First-principles data

Crystal  Space group  Case  Functional  Remark  Result
Pd in place of one Al atom 2.2 Å below the Al/Rh-terminated RhAl(110) surface  -  -  RPBE on rescaled rev-vdW-DF2 geometries  the same calculation in rev-vdW-DF2 missed its lab check on pure metals  substitution energy (Pd taken from solid Pd, Al returned to solid Al) 2.52 eV; segregation energy (from the like site 4.3 Å deep, negative if this site is favored) 0.11 eV
cubic AlGa₃P₄  P4̄3m  Ni replacing Ga, ordered alloy  HSE06  less sure for a partly filled d or f shell; this method missed its lab check  transition level above valence band (0/-1) 0.52 eV; transition level below conduction band (0/-1) 1.76 eV; transition level above valence band (-1/-2) 1.66 eV; transition level below conduction band (-1/-2) 0.63 eV
cubic InAs  F4̄3m  under [110] uniaxial compressive stress  RPBE  -  true compressive stress (at 0.8% compressive strain) 0.53 GPa; true compressive stress (at 2% compressive strain) 1.36 GPa; true compressive stress (at 4% compressive strain) 2.83 GPa; true compressive stress (at 6% compressive strain) 4.43 GPa; true compressive stress (at 8% compressive strain) 6.05 GPa; true compressive stress (at 10% compressive strain) 7.86 GPa
fully OH-capped Si(111) (1:1 ratio of OH to top-layer Si)  -  etch step (*Si)3Si(OH) + H2O(g) + H2O(g) → (*Si)2Si(OH)2 + *SiH + H2O(g) (H2O breaking the Si-Si back bond, with a second H2O as the proton's relay), 1.15 nm² surface cell  RPBE//r2SCAN+rVV10  r2SCAN+rVV10 missed its lab check on barriers; a barrierless path may exist; a higher saddle may lie on the way; the saddle covers only a later part of the step  activation barrier (from the adsorbed state) 2.84 eV; transition-state energy (relative to the separated reactants) 2.06 eV